First-principles data

1. La2O3 (amorphous), reaction La-O + HCl → La-Cl + H-O of one molecule with one La-O bond, local geometry of one bond selected for a low transition state: length 2.33 Å, La–O–La angles involving it 104° and 141°, 5 O nearest neighbours at the attacked La, 3 La at the leaving O: r²SCAN+rVV10 (remark: this method missed its lab check on reaction energies; a learned potential made the glass; other bonds change too; the search is unsure in glasses with a metal; the molecule falls apart with no barrier; the attacked bond doesn't fully break) change in Gibbs free energy on reaction at 1 bar per gaseous species and 25 °C -2.31 eV, change in Gibbs free energy on reaction at 1 bar per gaseous species and 400 °C -1.71 eV, change in Gibbs free energy on reaction at 1 bar per gaseous species and 900 °C -0.95 eV